Simulation summary

Task: estimate the r2SCAN result for an In atom (bonded to 5 O; to 4 O without the defect; 2.91 Å from the defect) at interstitial H (charge -1; as a hydroxyl; nearest metals Zn at 2.4 Å, Zn at 2.4 Å, In at 2.6 Å, Zn at 2.7 Å and In at 2.9 Å) in amorphous In-Zn mixed oxide with a molar In-to-Zn ratio of 1:5 (remark: such values missed their lab check, which had only other elements; a learned potential made the glass; it may ionize in a larger cell; metals trap two of the electrons, and in HSE06 such forms are almost never as stable as charge +1; the sign means little, as η is near 1).
Answer: quadrupole coupling C_Q of ¹¹⁵In 245 MHz and field-gradient asymmetry η 0.93

Q: What does HSE06 on r²SCAN geometries give for an O atom (bonded to 3 Ga; 2.76 Å from the defect) (the higher in coupling of 2 such) at an O vacancy holding one H (charge -1; as H on metal; the missing O was bonded to 3 Ga; nearest metals Ga at 1.6 Å, Ga at 2.1 Å, Ga at 2.2 Å, Zn at 3.2 Å and Ga at 3.6 Å) in amorphous Ga-Zn mixed oxide with a molar Ga-to-Zn ratio of 5:1 (remark: such values missed their lab check; a learned potential made the glass; metals trap two of the electrons)?
A: The quadrupole coupling C_Q of ¹⁷O is 6.15 MHz.

Q: What does PBEsol (partly with r²SCAN force constants) + T-matrix and Boltzmann transport give for a Sr-for-Ga substitution (Sr_Ga) in ZnInGaO4 [R3m] (modeled as ordered, q = -1 defects at 1E20/cm³, no phonon scattering by electrons or holes) (remark: the same calculation in r2SCAN missed its lab check on dopants that give free carriers; the defect's scattering is probably a little low; the real, disordered material conducts heat much less well)?
A: The mean phonon-defect scattering rate from the force-constant change alone (0.5 THz) is 0.030 ns⁻¹, the mean phonon-defect scattering rate from the force-constant change alone (1 THz) is 0.58 ns⁻¹, the mean phonon-defect scattering rate from the force-constant change alone (1.5 THz) is 4.9 ns⁻¹, the mean phonon-defect scattering rate from the force-constant change alone (2 THz) is 130 ns⁻¹, the mean phonon-defect scattering rate from the force-constant change alone (3 THz) is 69 ns⁻¹ and the mean phonon-defect scattering rate from the force-constant change alone (4 THz) is 74 ns⁻¹.

Q: What does PW6B95-D3(BJ)//ωB97X-D3(BJ) give for the gas-phase proton-transfer reaction WBr5 + H2O2 → W(OOH)Br4 + HBr (remark: the same calculation in ωB97M-V missed its lab check on activation energies; strong spin-orbit coupling is left out)?
A: The activation enthalpy at 298 K (from separated reactants, doublet path) is 18.4 kJ/mol.

Q: What does r²SCAN molecular dynamics give for the recoil ejection of F from the surface of reconstructed F-terminated amorphous HfO2 (outermost F coordinated to 1 Hf of the surface, one run after a 7.929 eV kick straight out along the normal, lateral cell area 1.19 nm², 0 K) (remark: the fragment may still share charge with the slab where its flight was stopped; a learned potential made the glass)?
A: The kinetic energy of the F along the normal (at 6.23 fs) is 6.33 eV, the kinetic energy of the F along the normal (at 13.47 fs) is 4.50 eV, the kinetic energy of the F along the normal (at 20.51 fs) is 3.43 eV, the kinetic energy of the F along the normal (at 30.24 fs) is 2.57 eV, the kinetic energy of the F along the normal (at 41.34 fs) is 2.07 eV and the kinetic energy of the F along the normal (at 51.42 fs) is 1.81 eV.

Task: estimate the HSE06 on r²SCAN+rVV10 geometries result for the antipolar Pbca phase of ZrO2 with Al substituted on 12.5% of the cation sites and 3.12% of the O sites vacant for charge compensation (Zr28Al4O62 SQS supercell, one configuration, matched to the polar phase's (111) plane at 0% biaxial strain, own lowest-energy orientation) (remark: not checked against measurements; the polar phase is strongly distorted).
Answer: energy relative to the polar Pca21 film 45.1 meV per formula unit

Task: estimate the DD-RSH-CAM result for an interstitial Mg atom (Mg_i) in zircon-type ZrSiO4 (remark: the carriers may be the host's own; a lower state may be missing; this method missed its lab check).
Answer: transition level above valence band (+2/+1) 6.16 eV, transition level below conduction band (+2/+1) 1.84 eV, transition level above valence band (+1/0) 6.70 eV and transition level below conduction band (+1/0) 1.30 eV

Q: What does r²SCAN+rVV10 give for non-polar orthorhombic (Pbcn) ZrO2 with Se on 6.25% of the anion sites (no applied stress or strain, modeled with a Zr32O60Se4 cell) (remark: not checked against measurements)?
A: The shortest edge of the pseudocubic cell is 5.160 Å, the middle edge of the pseudocubic cell is 5.194 Å and the longest edge of the pseudocubic cell is 5.665 Å.

Q: What does HISS give for an Au-for-Zn substitution (Au_Zn) in ZnSe (total magnetic moment 1 μB for q = 0 and 0 μB for q = -1) (remark: such barriers missed their lab check, and real ones can be far lower)?
A: The Marcus capture barrier (hole capture at charge -1) is 0.35 eV.

Q: What does HISS give for Al on Si's site next to Si on N's site in β-Si3N4 [P63/m] (on the N site with 3 Si neighbours at a mean 1.74 Å, net spin 0 μB at charge 0 and 1 μB at charge -1, in a metastable form at charge 0) (remark: a lower electronic state was found; one charge is never the lowest (negative U); the pair isn't bound at some charges; such values missed their lab check)?
A: The relaxation energy (charge 0, from the geometry of charge -1) is 1.33 eV and the relaxation energy (charge -1, from the geometry of charge 0) is 1.43 eV.

Task: estimate the transition-state theory on r²SCAN+rVV10 result for the reaction W-O + NH3 → W-NH2 + H-O of one molecule with one W-O bond in non-crystalline WO3 (representative scissile bond of 1.93 Å, attacked W center 6-fold coordinated by O, departing O 2-fold by W with a bond angle of 109°) (remark: not checked against measurements; a learned potential made the glass; its cells are open ones, with large voids; the attacked bond doesn't fully break; no tunnelling or back reaction).
Answer: log10 of the prefactor in s⁻¹ (including the zero-point term, 25 °C) 15.1, log10 of the prefactor in s⁻¹ (including the zero-point term, 400 °C) 13.9 and log10 of the prefactor in s⁻¹ (including the zero-point term, 900 °C) 13.5

Task: estimate the PBEsol on r²SCAN geometries result for Ti migration by the vacancy mechanism in Ni2Al3 [P-3m1] (on Al's site, paired with a vacancy of Al) (remark: not checked against measurements).
Answer: solute-vacancy binding energy (positive if they attract) 0.19 eV

Experimentally, Pt (Fm-3m) has a mean surface energy of 2.28 J/m² (polycrystal).
Q: What does PBEsol give for the Pt (465) surface [Fm-3m] (vicinal to (111), no surface reconstruction) (remark: not checked against measurements)?
A: The surface energy is 1.98 J/m2.

Task: estimate the LAK on r²SCAN geometries result for an In atom (neighbours O at 2.06, 2.07, 2.20 and 2.24 Å; nearest metal In at 2.98 Å; 1.99 Å from the defect) at an O vacancy holding one H (charge 0; as H on metal; the missing O was bonded to 4 In; nearest metals In at 1.9 Å, In at 2.0 Å, In at 2.5 Å, In at 2.9 Å and In at 4.1 Å) in amorphous indium gallium zinc oxide with an atomic ratio of In:Ga:Zn = 10:1:1 (remark: not checked against measurements; a learned potential made the glass; it may ionize in a larger cell; the isotropic part lacks core polarization; this form is never the stable one in HSE06).
Answer: isotropic ¹¹⁵In hyperfine coupling 1695 MHz, principal ¹¹⁵In hyperfine value (smallest in size) 1633 MHz, principal ¹¹⁵In hyperfine value (middle in size) 1644 MHz and principal ¹¹⁵In hyperfine value (largest in size) 1807 MHz

Q: What does r²SCAN+rVV10 on r²SCAN geometries give for Co interstitial in a-As2Se3 (q = 0, cell-to-cell mean) (remark: not checked against measurements; a learned potential made the glass; the guest binds to a flaw of the glass in some cells; a lower path may be missing)?
A: The barrier to migrate 10 Å from its lowest site is 1.40 eV.

Task: estimate the optB86b-vdW on r²SCAN geometries result for a Zn-for-Mo substitution (Zn_Mo) in Mo3Al [Pm-3n] (Δμ_i ≤ 0 and vacancy E_f ≥ 0 as the only bounds on the rich limits, no limits from other compounds) (remark: not checked against measurements).
Answer: solution energy (Mo-rich, Zn from bulk Zn) 1.62 eV and solution energy (Al-rich, Zn from bulk Zn) 1.31 eV

Q: What does r²SCAN+rVV10 give for an N atom (bonded to 2 C and Ta; one of 3 alike) of intact adsorbed Ta(NMe2)5 on distorted form of the adsorbate-free c-TaN(100) surface (surface coverage 0.65 nm⁻²) (remark: the thin slab distorts; the surface is metastable, as it has a lower form; partly dissociated, with a bond stretched by over 18%)?
A: The bond length N-C is 1.45 Å, the bond length N-Ta is 2.05 Å and the height above the adsorbate-free surface's top heavy atom is 4.2 Å.

Task: estimate the RPBE//rev-vdW-DF2 result for AlH(CH3) adsorbed on Al-terminated Al3Ti(110) precovered with 3.6 CH3CH(CH3)O per nm² (1.4 nm² cell) (remark: the same calculation in rev-vdW-DF2 missed its lab check on clean surfaces; the layer rearranges into a higher form than its reference, and a lower one may exist).
Answer: formation energy (against Al(s) and CH4(g)) 0.39 eV and change in adsorption energy from the clean surface (positive if weaker) 0.23 eV

Q: What does RPBE on r²SCAN geometries give for a Sn-for-Ta substitution (Sn_Ta) in Ta5N6 [P6_3/mcm] (lowest-energy inequivalent site) (remark: not checked against measurements)?
A: The solution energy (against bulk Sn and bulk Ta) is 4.38 eV.

Task: estimate the PBEsol ΔSCF on HSE06 geometries result for an added F atom (bonded to 2 Ga at 1.84 to 2.03 Å with an angle of 136°; 1.7 Å into the amorphous InGa3Zn2O8 from the interface) at an O vacancy with added 2 F (charge 0; 1.4 Å into the amorphous InGa3Zn2O8 from the interface) in a stack of amorphous HfO2 on amorphous InGa3Zn2O8 (remark: atoms' shifts narrowly missed their lab check; one small model of the interface; includes a wider rearrangement of the stack).
Answer: core-level F 1s binding energy (from the valence band maximum of amorphous InGa3Zn2O8, calibrated to one measured line) 683.74 eV

Q: What does DD-r²SCAN give for a C-for-O substitution (C_O) in sapphire (Al2O3) (spin state with total moment 0 μB for defect charge +6 and 1 μB for defect charge +5, metastable form of the defect at charge +6) (remark: it has rearranged away from the named sites; one charge is never the lowest (negative U); the same atoms are lower as another defect; an unsure charge correction)?
A: The mass-weighted displacement ΔQ between the charge states (+6/+5) is 1.97 amu^½ Å and the largest displacement of an atom between the charge states (+6/+5) is 0.29 Å.

Q: What does a mean-field microkinetic model on RPBE//rev-vdW-DF2 (worse than guessing on published processes) give for thermally driven ALD of Ni on Ni(111) with nickel 2,4-pentanedionate, Ni(C5H7O2)2, followed by B2H6 (doses: 10 Pa for 2 s then 100 Pa for 10 s, with 5 s purges, acac: acetylacetonate) (remark: this model missed its lab check; the model has no sink for the precursor's carbon, so any that stays limits growth; saturation is unsure, as dense layers rebuild the surface; no growth of Ni, with solid B favoured; that may be false, as this functional puts deposition too far uphill)?
A: The net Ni growth per cycle (100 °C) is 0.00 atoms/nm², the net Ni growth per cycle (200 °C) is 0.00 atoms/nm², the net Ni growth per cycle (300 °C) is 0.00 atoms/nm² and the net Ni growth per cycle (400 °C) is 0.00 atoms/nm².

Q: What does rev-vdW-DF2//r²SCAN+rVV10 give for the reaction Zr(CF3COO)2* + 2 F* → ZrF2(CF3COO)2(g) at the added Zr atom (originally bonded to 6 F) on β-ZrF4(100) with one added ZrF4 unit (1.54 nm² cell) (remark: not checked against measurements)?
A: The desorption energy of the etch product is 2.52 eV.

Task: estimate the DD-PBE0 on HSE06 geometries result for a F–Fe defect pair (F_N–Fe_Ga) in GaN (charge +2, spin 5/2, about Cs symmetry, nucleus: N with 1 Fe at 1.92 Å and 3 Ga at 1.95 to 1.97 Å, 1.92 Å from the atom with the most spin).
Answer: isotropic ¹⁴N hyperfine coupling a 4.45 MHz, axial ¹⁴N hyperfine coupling b (A∥ = a + 2b) 0.94 MHz, quadrupole coupling eQVzz/h of ¹⁴N -0.65 MHz and net spin on the atom (in its Voronoi cell) 0.204 electrons